Calculated properties

| formula | symmetry | system | theory | remark | result |
|---|---|---|---|---|---|
| reaction MoH2Cp2* → MoH2(cyclo[CCHCHCHCH])(Cp)* + H* on Si-terminated tetragonal MoSi2(112) precovered with 4.8 I per nm² | - | simulation cell of 1.65 nm² in the surface plane | harmonic transition-state theory on RPBE//rev-vdW-DF2 | the surface itself rearranges; the layer rearranges into a higher form than its reference, and a lower one may exist; may be too fast, as any rise to the separated fragments isn't counted; the reactant is unbound in this method, so this means little | log10 k_fwd (s⁻¹) at 200 °C 0.5; log10 k_fwd (s⁻¹) at 300 °C 2.5; log10 k_fwd (s⁻¹) at 400 °C 4.0 |
| rhenium | P63/mmc, No. 194 | vacancy-mediated Sn diffusion, substitutional on the Re site, paired with V_Re | DFT-r2SCAN | - | Bader charge of Sn in the lowest-energy configuration 0.29 e; magnetic moment of the tin atom in the minimum-energy configuration 0 Bohr magnetons; defect-induced volume change upon relaxation, lowest-energy state 0.0 Å3; minimum Sn-Re distance in the ground state 2.76 Å |
| cleavage of the Si-O bond of Si(CH3)2-O by HF in aqueous solution, ring Si(CH3)2O(SiH2O)3 (cluster model of a low-k organosilicate) | - | explicit solvation by 3 further H2O, 1 mol dm⁻³ etchant, by an associative mechanism | LC-ωPBE-D3(BJ)/SMD//B3LYP-D4 | this method missed its lab check | Δ‡G at 25 °C (greatest increase from the reactants or any preceding local minimum) 99.2 kJ mol⁻¹; log10(k_Eyring/s⁻¹) per bond at 25 °C with 1 mol/L etchant -4.6 |
| 0.5 ML O(3-fold hollow)/Mo(110)-(2×1) | - | surface Mo atom (bonded to O and 10 Mo, and to C of the adsorbate; 1.1 Å below the adsorbate-free surface's top heavy atom) beside reacted Hf(MeCp)2Me(OMe) (split into C13H17HfO (on Mo and O) and CH3 (on Mo)), adsorption density 0.55 nm⁻² | RPBE ΔSCF on r2SCAN+rVV10 geometries | its lab check passed, but had no case like this; other products may be lower | EB(Mo 3d5/2) (EF = 0, calibrated to one experimental line) 228.09 eV; ΔBE(Mo 3d5/2) vs. the substrate peak 0.19 eV |